First-principles data

[r2SCAN+rVV10] bare (110)-oriented molybdenum surface, Ta atom (bonded to 5 Cl, and to 2 Mo of the surface) of intact adsorbed TaCl5, coverage = 0.89/nm2 (remark: at best metastable, as a reacted form is lower): distance from Ta to its nearest bonded Cl neighbour = 2.39 angstrom, Ta-Cl bond length (max) = 2.53 angstrom, Ta–Mo(surf) bond length = 2.68 angstrom, Δz above the uppermost heavy atom of the adsorbate-free surface = 2.3 angstrom
[r2SCAN+rVV10] clean amorphous InGaZnO4 surface, Ta atom (bonded to 5 Cl, and to O of the surface) of intact adsorbed TaCl5, coverage = 0.86/nm2 (remark: one small patch, and a learned potential made the glass; partly dissociated, with a bond stretched by over 18%; a bond of the surface opens): distance from Ta to its nearest bonded Cl neighbour = 2.25 angstrom, Ta-Cl bond length (max) = 2.76 angstrom, Ta–O(surf) bond length = 1.83 angstrom, Δz above the uppermost heavy atom of the adsorbate-free surface = 1.5 angstrom
[r2SCAN+rVV10] bare TiN(100), Ta atom (bonded to 5 Cl, and to N of the surface) of intact adsorbed TaCl5, coverage 0.86 per nm²: distance from Ta to its nearest bonded Cl neighbour = 2.38 angstrom, Ta-Cl bond length (max) = 2.43 angstrom, Ta–N(surf) bond length = 2.14 angstrom, Δz above the uppermost heavy atom of the adsorbate-free surface = 2.2 angstrom
[r2SCAN+rVV10] OH-terminated m-HfO2(-111) (terminal OH: 2.3 nm⁻², bridging OH: 2.3 nm⁻²), Ta atom (in Cl4Ta; bonded to 4 Cl, and to 2 O of the surface) of the adsorbed product of the step O-H* + TaCl5 → O-TaCl4* + HCl, coverage = 0.76/nm2 (remark: the product may have lower forms): distance from Ta to its nearest bonded Cl neighbour = 2.32 angstrom, Ta-Cl bond length (max) = 2.49 angstrom, distance from Ta to the nearest surface O atom = 1.81 angstrom, maximum Ta–O bond distance to the substrate = 2.10 angstrom, Δz above the uppermost heavy atom of the adsorbate-free surface = 1.0 angstrom